Within GGA-PBE, tetragonal Sr2FeOsO6 (space group P4/mmm, tetragonal) (ordered P4/mmm structure with 33% unlike-atom pairs) (remark: doubtful: the reference from which the result counts may be unsound) is found to have an energy relative to the Fm-3m ordering of -105.3 meV/atom.
tetragonal BaCaTi2O6 (space group P4/mmm, tetragonal) (ordered P4/mmm structure with 67% unlike-atom pairs) was studied in rigid-ion Morse (force field), where its energy relative to the Fm-3m ordering equals -9.888 meV/atom.
BiInH6 (space group P4/mmm) (P4/mmm order with 33% unlike pairs) was studied in GGA-PBE (remark: doubtful: it includes the strain energy of another functional's geometry), where its energy relative to the Fm-3m ordering equals 9.298 meV/atom.
tetragonal ordered W0.5Mo0.5O3 (space group P4/mmm, tetragonal) (ordered P4/mmm structure with 67% unlike-atom pairs) was studied in r2SCAN+rVV10 (remark: doubtful: it includes the strain energy of another functional's geometry), where its energy relative to the Fm-3m ordering equals -0.422 meV/atom.
Within GGA-PBE, tetragonal Cs2NaBiI6 (space group P4/mmm, tetragonal) (ordered P4/mmm structure with 67% unlike-atom pairs) is found to have an energy relative to the Fm-3m ordering of 23.71 meV/atom.
tetragonal BaSrHf2O6 (space group P4/mmm, tetragonal) (ordered P4/mmm structure with 33% unlike-atom pairs) was studied in SCAN (remark: doubtful: it includes the strain energy of another functional's geometry), where its energy relative to the Fm-3m ordering equals -4.774 meV/atom.
Within r2SCAN+D4+SOC, MgSr2TeO6 (space group P4/mmm) (P4/mmm order with 67% unlike pairs) is found to have an energy relative to the Fm-3m ordering of 140.8 meV/atom.
Within HSE, tetragonal Pb2TiSnO6 (space group P4/mmm, tetragonal) (ordered P4/mmm structure with 33% unlike-atom pairs) (remark: doubtful: it includes the strain energy of another functional's geometry) is found to have an energy relative to the Fm-3m ordering of 10.74 meV/atom.